Q: What does GGA-PBEsol give for SrCaGe3 (Pnma, #62)?
A: The bulk modulus is 49 GPa.

Task: estimate the r²SCAN result for Sc3BiSb2 (P-3m1).
Answer: bulk modulus 68 GPa

Task: estimate the r²SCAN result for Na4C4As (R-3m, #166).
Answer: bulk modulus 44 GPa

Task: estimate the r2SCAN+U result for tricalcium tungstate (R3, #146).
Answer: bulk modulus 119 GPa

Q: What does r²SCAN give for ScHfAu4 (P4/mmm, #123)?
A: The bulk modulus is 153 GPa.

Task: estimate the r2SCAN+rVV10 result for Ba5Pd4Cu4 (Pmma, #51).
Answer: bulk modulus 44 GPa

Q: What does r2SCAN+rVV10 give for Ag3Au3Ge10P12 (C2)?
A: The bulk modulus is 82 GPa.

Task: estimate the r²SCAN result for Zn4SnS6 (C222, #21).
Answer: bulk modulus 55 GPa

Q: What does r2SCAN+rVV10 give for Rb4ThSe8 (I-4, #82)?
A: The bulk modulus is 10 GPa.

Task: estimate the r²SCAN result for MoFe2B2 (P4/mbm, #127).
Answer: bulk modulus 252 GPa

Q: What does GGA-PBEsol give for antiperovskite Sc3InB (Pm-3m, #221)?
A: The bulk modulus is 83 GPa.

Task: estimate the r2SCAN+rVV10 result for SrThP2 (I41/amd, #141).
Answer: bulk modulus 75 GPa

Q: What does r²SCAN give for GaP2 (Cmc21, #36)?
A: The bulk modulus is 35 GPa.

Q: What does r²SCAN give for Sn2GeRuS4 (Cmc21)?
A: The bulk modulus is 42 GPa.

Task: estimate the r²SCAN result for IrGaGe (C2/m, #12).
Answer: bulk modulus 151 GPa

Q: What does r²SCAN give for Fe8Co3Ni (P4/mmm, #123)?
A: The bulk modulus is 198 GPa.